Simulation summary

PbLa in Pm-3m; MACE-MPA-0 (machine-learned potential); energy of formation -0.5 eV/atom
CuPdRh$_6$ in C2/m; HSE06; energy of formation 0.1 eV/atom
Mo5RuGe2 in P-4m2; MACE-MPA-0 (machine-learned potential); energy of formation -0.1 eV/atom
RbBiSTe in R3m; RPA@r²SCAN (remark: doubtful: it includes the strain energy of another functional's geometry); energy of formation -0.8 eV/atom
TaRuNiPt in Pmmm; r²SCAN; energy of formation -0.5 eV/atom
Co$_2$Mn in Fd-3m; PBEsol; energy of formation 0.1 eV/atom
Ge$_2$HfCl$_7$F in Cm; r²SCAN+rVV10; energy of formation -1.7 eV/atom
TiRbBr$_3$ in P6$_3$/mmc; r²SCAN (remark: doubtful: it relaxed to a cell whose proportions differ from the given one's by over 8%); energy of formation -1.7 eV/atom
CdIn2S4 in R-3m; rSCAN (remark: doubtful: it includes the strain energy of another functional's geometry); energy of formation -0.7 eV/atom
SiSSe in Pmm2; r²SCAN+D3(BJ); energy of formation -0.6 eV/atom
Cd2Ge3 in C2/m; optB86b-vdW; energy of formation 0.2 eV/atom
Pd$_5$Ca in F-43m; r²SCAN; energy of formation -0.3 eV/atom
Al$_5$Ir$_3$Pt$_2$ in P4/mmm; HSE06 (remark: doubtful: it includes the strain energy of another functional's geometry); energy of formation -1.2 eV/atom
Cu$_2$NaRbH$_4$ in F-43m; r²SCAN; energy of formation -0.1 eV/atom
IrSbTe in Pmn2$_1$; AM05; energy of formation -0.4 eV/atom
In$_5$B$_3$As$_5$Sb$_3$ in R3m; rMS-RPBEl (remark: doubtful: it includes the strain energy of another functional's geometry); energy of formation 0.3 eV/atom